Simulation summary

Formula	Case	Method	Maximum Hirshfeld N_α − N_β on one O atom	Lowest Hirshfeld spin population on one diethylamido ligand	Highest Hirshfeld spin population on one diethylamido ligand
gaseous WO2(NEt2)2⁺	doublet, cation of: bis(diethylamido)dioxotungsten	ωB97X-D3(BJ)	0.03	0.13	0.89